DFT results

DFT (PBEsol) gives cubic PbCsCl3 (space group Pm-3m) (-2% equibiaxial strain in (001)) an electron effective mass of 0.23 electron masses.
r2SCAN+D3(BJ) predicts that Ga4Se3S (space group P63mc) (+1.2% strain applied along the [1-100] axis) has an electron effective mass of 0.17 electron masses.
AM05 predicts that LiZn2ScO4 (space group Aem2) has an electron effective mass of 0.48 electron masses.
DFT (PBEsol) predicts that Ca2PI (space group P3m1) has an electron effective mass of 0.74 electron masses.
HSE06 hybrid DFT gives Mg3BeSeTe3 (space group Amm2) an electron effective mass of 0.26 electron masses.
r2SCAN meta-GGA gives TiCdCl6 (space group R-3) an electron effective mass of 1.49 electron masses.
vdW-DF-C09 predicts that SnPdF6 (space group R-3m) has an electron effective mass of 0.50 electron masses.
r2SCAN+rVV10 predicts that SiGe3N4O2 (space group P1) has an electron effective mass of 0.37 electron masses.